First-principles data

| Compound | System | Theory | Remark | Result |
|---|---|---|---|---|
| amorphous In-Ga oxide (In:Ga = 3:1) | In atom (bonded to 6 O; 3.23 Å from the defect) at an O vacancy holding two H (charge 0; as two H on metals; the missing O was bonded to 4 In; nearest metals In at 2.2 Å, In at 2.2 Å, In at 2.2 Å, In at 2.4 Å and In at 3.7 Å) | DFT (r2SCAN) | such values missed their lab check, which had only other elements; a learned potential made the glass | ¹¹⁵In NMR quadrupolar coupling parameter C_Q -194 MHz; asymmetry parameter of the nuclear quadrupole interaction 0.44 |
| amorphous In-Zn-O with In:Zn = 5:1 | In atom (bonded to 5 O; to 4 O without the defect; 3.11 Å from the defect) at an O vacancy (charge +2; the missing O was bonded to 3 In and 1 Zn; nearest metals Zn at 2.1 Å, In at 2.4 Å, In at 2.5 Å, In at 2.6 Å and In at 3.1 Å) | DFT (r2SCAN) | such values missed their lab check, which had only other elements; a learned potential made the glass | ¹¹⁵In NMR quadrupolar coupling parameter C_Q 253 MHz; asymmetry parameter of the nuclear quadrupole interaction 0.63 |
| amorphous In-Zn-O with In:Zn = 2:1 | In atom (bonded to 6 O; 3.46 Å from the defect) at an O vacancy (charge +2; the missing O was bonded to 3 In; nearest metals In at 2.4 Å, In at 2.5 Å, Zn at 2.8 Å, In at 3.2 Å and In at 3.4 Å) | LAK on r²SCAN geometries | such values missed their lab check, which had only other elements; a learned potential made the glass | ¹¹⁵In NMR quadrupolar coupling parameter C_Q -145 MHz |
| amorphous indium gallium zinc oxide with an atomic ratio of In:Ga:Zn = 3:2:1 | In atom (bonded to 6 O at 2.03 to 2.62 Å), defect-free, quenched sample 6 | r²SCAN with semicore states | such values missed their lab check, which had only other elements; a learned potential made the glass; the sign means little, as η is near 1 | ¹¹⁵In NMR quadrupolar coupling parameter C_Q -309 MHz |
| amorphous In-Ga-O with In:Ga = 2:1 | In atom (bonded to 5 O at 2.02 to 2.28 Å), defect-free, quenched sample 6 | LAK on r²SCAN geometries | such values missed their lab check, which had only other elements; a learned potential made the glass | ¹¹⁵In NMR quadrupolar coupling parameter C_Q -106 MHz |
| In₂O₃ (amorphous) | In atom (bonded to 4 O at 2.04 to 2.10 Å), defect-free, quenched sample 5 | LAK on r²SCAN geometries | such values missed their lab check, which had only other elements; a learned potential made the glass | ¹¹⁵In NMR quadrupolar coupling parameter C_Q 249 MHz |